First-principles data

BaHgMnBr4 in P2_1/m by HSE06 → theoretical E_g (direct) 3.88 eV, bandgap calculated with spin–orbit coupling (SOC) 3.75 eV
YAu8In2 in C2/m by r2SCAN → average volume per atom 19.1 Å^3/atom
KVBrCl6 in C2 by r2SCAN+rVV10 → energy above the convex hull 56 meV atom⁻¹, E_coh 3.03 eV atom⁻¹, density 2.45 g/cc
Rb2AcF6 in Immm by r2SCAN → shortest Ac–F bond length 2.40 Å, shortest Rb–F bond length 2.83 Å
Rb2TlNiF6 in R-3 by r2SCAN+U → electron band mass 1.10 m0
Cu(HSO4)2 (cupric bisulfate) in P2_1/c by r2SCAN → electron band mass 28.00 m0
NH4CH2NS2 (ammonium carbamodithioate) in Pca2_1 by r2SCAN+rVV10 → electron mass parallel to the b-axis 1.2 m0, electron effective mass m_e* along the c direction 1.9 m0, effective electron mass in the a direction 3.9 m0
CsRb6KO in P1 by r2SCAN → mean Bader effective charge Q_B of Cs 0.30 e, mean Bader effective charge Q_B of Rb 0.36 e, mean Bader effective charge Q_B of K -0.95 e, mean Bader effective charge Q_B of O -1.53 e
Ac2Rh in R-3m by r2SCAN+rVV10 → mean Bader effective charge Q_B of Ac 1.01 e, mean Bader effective charge Q_B of Rh -2.02 e
Cs2US2Br4 in C2/m by r2SCAN+rVV10 shifted to the HSE06 gap → theoretical absorption onset energy minus bandgap 0.16 eV, direct-transition absorption onset at α = 10 × 10⁴ cm⁻¹ 2.84 eV, α_direct at λ = 589 nm 0.00 per μm, limiting efficiency of a 0.5-micrometre-thick solar cell based on the direct absorption spectrum 8.4 %
RbAgZrSe2S in P2_1/m by HSE06 → theoretical energy band gap 1.15 eV
Pd6InSb2 in P-62m by r2SCAN → R(450 nm) 50 %, R(550 nm) 58 %, R(633 nm) 62 %, R(650 nm) 64 %